Simulation summary

ZrNbN₂ in No. 166 by DFT (r2SCAN) → crystallographic density Dx 7.75 g/cc, energy relative to competing phases 109 meV atom⁻¹, cohesion energy 6.96 eV atom⁻¹, total density of states (TDOS) at EF 0.35 per eV per atom
LiIrMo₃O₈ in No. 186 by r2SCAN+U → crystallographic density Dx 7.25 g/cc, energy relative to competing phases 158 meV atom⁻¹
Fe₅Ga in No. 65 by DFT (r2SCAN) → crystallographic density Dx 7.99 g/cc, energy relative to competing phases 23 meV atom⁻¹, cohesion energy 4.43 eV atom⁻¹, total density of states (TDOS) at EF 0.52 per eV per atom
Y₃ZrO₆ in No. 148 by DFT (r2SCAN) → crystallographic density Dx 5.20 g/cc, energy relative to competing phases 88 meV atom⁻¹, cohesion energy 7.18 eV atom⁻¹
LuCu in Pm-3m by DFT (PBEsol) → crystallographic density Dx 10.68 g/cc, energy relative to competing phases -50 meV atom⁻¹, total density of states (TDOS) at EF 0.47 per eV per atom
MgSc₄N₄ in No. 139 by DFT (r2SCAN) → crystallographic density Dx 3.85 g/cc, energy relative to competing phases 76 meV atom⁻¹, cohesion energy 5.97 eV atom⁻¹, total density of states (TDOS) at EF 0.10 per eV per atom
Li₂W₄O₈I₃Br₇ in No. 2 by DFT (r2SCAN) → crystallographic density Dx 5.12 g/cc, energy relative to competing phases 24 meV atom⁻¹, cohesion energy 4.45 eV atom⁻¹
LuNi₂Cu₂Be in No. 65 by DFT (PBEsol) → crystallographic density Dx 9.31 g/cc, energy relative to competing phases 57 meV atom⁻¹, total density of states (TDOS) at EF 0.52 per eV per atom